{"formula": "RhVTa5Sb", "sg": "Pmm2", "xc": "DFT-PBEsol", "magnetic moment per atom [Bohr magnetons per atom]": 0.04}
{"formula": "MnCu2GeS4", "sg": "I-42m", "xc": "rVV10", "magnetic moment per atom [Bohr magnetons per atom]": 0.62}
{"formula": "Fe3SnTe2", "sg": "P63/mmc", "xc": "DFT (LDA)", "magnetic moment per atom [Bohr magnetons per atom]": 0.99}
{"formula": "SnNi3Pt4", "sg": "I4/mmm", "case": "FM ordering", "xc": "optPBE-vdW", "magnetic moment per atom [Bohr magnetons per atom]": 0.22}
{"formula": "Al4Co5", "sg": "I4/mmm", "xc": "DFT (LDA)", "magnetic moment per atom [Bohr magnetons per atom]": 0.22}
{"formula": "TaNbVWTe8", "sg": "Cm", "xc": "r2SCAN+rVV10", "magnetic moment per atom [Bohr magnetons per atom]": 0.14}
{"formula": "CrAsSiO", "sg": "Pmmn", "case": "up-down-up-down spin configuration", "xc": "DFT-r2SCAN", "magnetic moment per atom [Bohr magnetons per atom]": 0.00}
{"formula": "ZnNi2Pd", "sg": "P4/mmm", "case": "cell parameters taken from PdNi2Al", "xc": "v2-sregTM", "magnetic moment per atom [Bohr magnetons per atom]": 0.31}
{"formula": "Fe2RuCa3O9", "sg": "P4/mmm", "xc": "DFT-HSE06", "remark": "doubtful: the cells may be in different spin or electronic states, so their differences needn't come from the stated change", "magnetic moment per atom [Bohr magnetons per atom]": 0.63}
{"formula": "MnPbBaO4", "sg": "I4mm", "xc": "vdW-DF", "magnetic moment per atom [Bohr magnetons per atom]": 0.00}
{"formula": "VTiMnSe4", "sg": "Cm", "case": "up-down-up-down spin configuration", "xc": "DFT-PBEsol", "magnetic moment per atom [Bohr magnetons per atom]": 0.00}
{"formula": "NiCo2Fe5", "sg": "Cmm2", "case": "+1% [100] uniaxial strain", "xc": "DFT-PBEsol", "magnetic moment per atom [Bohr magnetons per atom]": 2.00}